Simulation summary

Formula & Space group & Case & Functional & Result \\
\hline
monoclinic Cd₃SeTe₂ & Cm & neutral selenium vacancy (V_Se) (site 2 of 2), 36-atom cell, chemical potentials of the pure elements & PBEsol & formation enthalpy 2.71 eV \\
tetragonal Sc₂BiO & P4/nmm & neutral oxygen vacancy (V_O), 32-atom supercell & HSE06 & density of states within about 0.4 eV of the Fermi energy 0.378 states/eV per atom \\